crystal  symmetry  system  experiment  method  remark  result
YTa₃Al₈  R3m  -  -  GGA-PBEsol  -  electron-phonon resistivity at 300 K 56.5 μΩ cm
V₃MoSi₂  Fmm2  -  -  GGA-PBEsol  -  electronic density of states near the Fermi level (within about 0.2 eV) 1.059 states/eV per atom; modulus of rigidity (Hill average) 111.4 GPa; polycrystalline Young's modulus (Hill) 285.1 GPa; ħω_p (directional average) 3.612 eV; ρ × λ (directional average) 9.961 10⁻¹⁶ Ω m²; νH 0.279
V₂CSi  Pmn2₁  -  -  HSE  -  volume 11.3 Å3/atom
GaAl₂N₃  Immm  -1.6% axial strain in the [010] direction  -  GGA-PBEsol  without LO-TO splitting  maximum zone-center phonon frequency (no LO-TO splitting) 663 cm-1
Ag₃As₁₁  Cm  (001) in-plane biaxial strain of -1%  -  GGA-PBEsol  without LO-TO splitting  maximum zone-center phonon frequency (no LO-TO splitting) 271 cm-1
CaZn₂SeO₆  R3  -  -  GGA-PBEsol  -  E_form -1.49 eV atom⁻¹
Rb2TiBr4I2  C2/m  -  -  GGA-PBEsol  doubtful  hole effective mass (harmonic mean over directions) 1.351 m0
Rb₂K₂CdSb₂  R3̄m  -  -  PET-OMat-S (machine-learned potential)  -  bulk elastic modulus 11 GPa
MnGa₂Sn₆  P6̄2m  -  -  DFT-LDA  not the ground state  total magnetic moment per atom 0.28 μB/atom
In4AlP3As2  R3m  -  -  GGA-PBEsol  without LO-TO splitting  maximum zone-center phonon frequency (no LO-TO splitting) 424 cm-1
ordered Mg₀.₅Zn₀.₅O  P3m1  (0001) in-plane biaxial strain of +2%  -  GGA-PBEsol  -  E_strained − E_unstrained 4.946 meV/atom; ⟨σ∥⟩ (tension positive) 3.433 GPa
Pd2Cu  I4/mmm  -  -  GGA-PBEsol  -  electronic density of states near the Fermi level (within about 0.2 eV) 1.223 states/eV per atom; Fermi-surface average of vF 3.109 10⁵ m/s; ħω_p (directional average) 6.166 eV; ab-plane unscreened plasma frequency 6.423 eV; ħω_p,c 5.616 eV; ρ × λ (directional average) 7.266 10⁻¹⁶ Ω m²
Ag₂Ni₃In  R3̄m  -  -  r2SCAN+rVV10  -  electronic density of states near the Fermi level (within about 0.2 eV) 0.733 states/eV per atom
Sr3BN3  P4/mmm  -  -  r²SCAN  -  ρ 4.268 g/cm3; average nearest-neighbor distance 1.993 Å; lattice constant a 3.825 Å; cell length c 8.396 Å; average first-shell bond length around the Sr site 2.664 Å
Ru₂Pt  I4/mmm  -  -  r²SCAN  -  bulk resistivity × MFP, basal plane 4.420 10⁻¹⁶ Ω m²; ρλ figure of merit for c-axis transport 10.39 10⁻¹⁶ Ω m²
PbSn₅Te₆  C2/m  -  -  PBE0  -  calculated min. direct gap 0.986 eV
ordered Sn₀.₅Ge₀.₂Si₀.₃  R3m  -  -  GGA-PBEsol  -  E_form 0.16 eV atom⁻¹
Sr₂ScBiO₆  R3̄  -  -  LC-ωPBE  -  min. optical phonon freq. at Γ (imag. as negative) -25.84 cm-1
Ta₂AuAl  P4/mmm  -  -  DFT-LDA  -  E_form -0.19 eV atom⁻¹
AgLi₂LaP₂  P3̄m1  +1.5% axial strain in the [0001] direction  -  Hartree-Fock  -  calculated min. direct gap 6.054 eV
Pb₇SnSe₈  Fm3̄m  -  -  r²SCAN  -  ρ 7.819 g/cm3; average nearest-neighbor distance 3.068 Å; lattice constant a 12.32 Å; average of the 6 shortest interatomic distances from the Se site 3.080 Å
Pd2AgS3  P-3m1  -  -  HSE  -  E_form -0.34 eV atom⁻¹
Hg₃Ga₃Te₂SeI₃  P31m  -  -  BLYP+D3  -  volume 33.5 Å3/atom
CsClF₆  R3̄m  [112̄0] axis strained by +2%, remaining dimensions unchanged  -  SCAN+rVV10  -  E_strained − E_unstrained -0.147 meV/atom; applied uniaxial stress (σ > 0 for tension) 0.551 GPa
TiGa2Al  I-4m2  -  -  HSE  -  calculated band-gap energy 0.00 eV
HfIr  P4/mmm  -  -  vdW-DF3-opt1  without LO-TO splitting  maximum zone-center phonon frequency (no LO-TO splitting) 136 cm-1
ordered Si₀.₅Ge₀.₅  R3̄m  (0001) in-plane biaxial strain of -0.75%  Si0.5Ge0.5 (alloy, amorphous): optical gap 1.45 eV (film, hydrogenated a-Si,Ge:H, about 50 at.% Ge, glow discharge, Tauc plot)  GGA-PBEsol  -  calculated band-gap energy 0.27 eV
Ag3SbTe4  I-42m  -  -  MACE-MPA-0 (machine-learned potential)  -  bulk elastic modulus 35 GPa
Ra₂LaSbO₆  R3̄  -  -  HSE06+BSE  -  refractive index n at 589 nm with electron-hole interaction 2.127
Na₄SrAs₂  R3̄m  -  -  GGA-PBEsol  -  calculated min. direct gap 0.497 eV
SrIrZn2  R3m  -  -  vdW-DF  -  calculated band-gap energy 0.00 eV
Mg3Hf4Zr2  P-1  at 4 GPa  -  rev-vdW-DF2  -  volume 21.8 Å3/atom